Compound  Case  Method  Remark  Result
gaseous Pt(allyl)2⁻  doublet, rearranged, anion of: bis(allyl)platinum  ωB97X-D3(BJ)  the ion is at best metastable  shortest Pt-C distance 2.049 Å
gaseous Pt(CO)4⁻  doublet, in loosely held pieces, anion of: tetracarbonylplatinum  ωB97X-D3(BJ)  -  shortest Pt-C distance 1.905 Å
gaseous Pt(CO)3(NH3)⁻  doublet, in loosely held pieces, anion of: amminetricarbonylplatinum  ωB97X-D3(BJ)  -  shortest Pt-C distance 1.907 Å; Pt-N distance 3.805 Å
gaseous Pt(MeCp)Me  name: methyl(methylcyclopentadienyl)platinum  ωB97X-D3(BJ)  a ground state's spin is unsure  shortest Pt-C distance (center to ligand) 2.018 Å; longest Pt-C distance (center to ligand) 2.800 Å; C-Pt-MeCp angle 141 degrees
gaseous Pt(MeCp)Me3  -  PBE0-D3(BJ)  -  shortest Pt-C distance (centre to ligand) 2.051 Å; longest Pt-C distance (centre to ligand) 2.331 Å; intrinsic atomic orbital charge on the central Pt 1.02 e; Bader charge on the central Pt 0.53 e